First-principles data

formula & symmetry & case & theory & remark & ionization potential [eV] \\
\hline
Y$_{2}$Se$_{3}$ & - & two-dimensional (2D) nanosheet & PBE & - & 6.65 \\
BaMgGe & P4/nmm & (100) surface, 4.6 Å film & PBE & - & 2.03 \\
Sn$_{2}$SSe & - & two-dimensional (2D) nanosheet & HSE06@PBE & - & 4.26 \\
AlGaAs$_{2}$ & Cm & (010) surface, 4.0 Å thick layer & LDA & - & 5.49 \\
Ti2PBr & P-6m2 & (11-20) surface, 5.0 Å film & PBE & - & 4.20 \\
PbF$_{4}$ & I4/mmm & two-dimensional (2D) nanosheet, 2-layer slab & LDA & - & 10.75 \\
TiZrSr$_{2}$O$_{6}$ & I4/m & (100) surface, 8.4 Å thick layer & PBEsol & - & 6.09 \\
3R-MoSe$_{2}$ & - & two-dimensional (2D) nanosheet, 1L & r²SCAN+rVV10 & - & 5.53 \\
Zn$_{3}$MgO$_{4}$ & R3m & (11$\bar{2}$0) surface, 6.4 Å thick layer & r2SCAN & - & 5.84 \\
Al$_{4}$P$_{3}$N & - & two-dimensional (2D) nanosheet & revTPSS & - & 5.28 \\
B2NAs & C2/m & (010) surface, 6.6 Å film & PBE & - & 4.97 \\
Mo$_{2}$SSe$_{3}$ & Cm & two-dimensional (2D) nanosheet, 1L & HSE06@PBE & doubtful & 5.37 \\
Si$_{2}$GeSn & P3m1 & (11$\bar{2}$0) surface, 8.1 Å layer with hydrogen surface passivation & r2SCAN & - & 4.79 \\
Hg$_{2}$As$_{3}$I & C2/c & (001) surface, 4.2 Å thick layer & PBE & - & 5.04 \\
wurtzite CuCl & - & (10$\bar{1}$0) surface, 9.9 Å thick layer & LDA+U & - & 6.77 \\
1T-SnSe2 & P-3m1 & sheet, 2 layers & HSEsol & - & 6.51 \\